{"formula": "PdCrTe4", "sg": "#12", "xc": "r2SCAN+rVV10", "elastic constant (C44) [GPa]": 12.2, "elastic constant (C55) [GPa]": 12.9, "elastic constant (C66) [GPa]": 27.3, "elastic constant (C15) [GPa]": -4.4, "elastic constant (C25) [GPa]": -8.0, "elastic constant (C35) [GPa]": -10.6}
{"formula": "Na4CmO4", "sg": "#12", "xc": "DFT-r2SCAN", "distance to the next valence band of its spin [eV]": 0.32}
{"formula": "MnGa2AsO8", "sg": "#65", "xc": "r2SCAN+U", "permittivity at 633 nm (ε1)": 4.6, "permittivity at 633 nm (ε2)": 0.44}
{"formula": "AuSbS2", "sg": "#15", "xc": "r2SCAN+rVV10", "hole mass (at 15° from [10−1]) [m_e]": 0.72, "hole mass (along b) [m_e]": 0.90, "hole mass (at 24° from [101]) [m_e]": 2.1}
{"formula": "TaVW2", "sg": "F-43m", "xc": "DFT-r2SCAN", "remark": "metallic, and in good metals electrons carry most of the heat", "bulk over shear modulus": 3.71, "longitudinal sound speed [km/s]": 4.68, "transverse sound speed [km/s]": 2.09, "mean sound speed [km/s]": 2.35, "Debye temperature [K]": 280, "minimum lattice thermal conductivity [W/(m K)]": 0.79}
{"formula": "Cs3Cu3P2", "sg": "#166", "xc": "DFT-HSE06", "calculated band gap [eV]": 1.87}
{"formula": "CrMn5Co6", "sg": "Immm", "xc": "DFT-r2SCAN", "magnetisation [T]": 1.86, "spin polarisation at Fermi level [%]": 43}
{"formula": "SrAg4In2Al", "sg": "R-3m", "xc": "DFT-r2SCAN", "unscreened plasma energy of free electrons [eV]": 5.51, "least unscreened plasma energy over polarisations [eV]": 2.72, "lowest plasmon [eV]": 9.64, "plasmonic quality −ε1/ε2 at 633 nm": 0.62, "sunlight absorbed by an opaque piece [%]": 30, "daylight through a 10 nm film [%]": 22}
{"formula": "V4ZnAlN2", "sg": "P-6m2", "xc": "DFT-r2SCAN", "quadrupole coupling size (Al) [MHz]": 13.0, "highest NQR line (Al) [MHz]": 3.89, "field gradient Vzz (N) [×10²¹ V/m²]": 0.31, "field gradient's asymmetry (N)": 0.49, "quadrupole coupling size (N) [MHz]": 0.155, "highest NQR line (N) [MHz]": 0.135}
{"formula": "Y3Rh2B2N3", "sg": "#139", "xc": "DFT-r2SCAN", "states at the Fermi level per eV per atom of its element (Y 4d)": 0.20, "states at the Fermi level per eV per atom of its element (Rh 4d)": 0.45, "states at the Fermi level per eV per atom of its element (B 2p)": 0.31, "states at the Fermi level per eV per atom of its element (N 2p)": 0.077}
{"formula": "VOF3", "sg": "Pca21", "xc": "r2SCAN+rVV10", "field gradient Vzz (V) [×10²¹ V/m²]": 9.82, "field gradient's asymmetry (V)": 0.69, "quadrupole coupling size (V) [MHz]": 12.3, "highest NQR line (V) [MHz]": 2.51, "field gradient Vzz (O) [×10²¹ V/m²]": 4.18, "field gradient's asymmetry (O)": 0.71}
{"formula": "Ti4ZnAlO2", "sg": "#187", "xc": "DFT-r2SCAN", "volume [Å³ per atom]": 12.8}